Simulation summary

Ca<sub>3</sub>SSe<sub>2</sub> in Immm, orthorhombic; DFT (PBEsol); lowest Γ-point phonon frequency excluding acoustic modes (imaginary reported as negative): 108.8 cm^-1; mean high-frequency relative permittivity: 5.633; average κ<sub>L</sub> at 300 K: 9.860 W m-1 K-1; Tr(κ<sub>L</sub>)/3 at 300 K with zero isotopic mass variance: 10.35 W m-1 K-1; static refractive index n(0) averaged over directions: 2.373
Sr2AsBr in R-3m, +2.4% isotropic strain within the (0001) plane; PBE0; computed minimum direct energy gap: 2.715 eV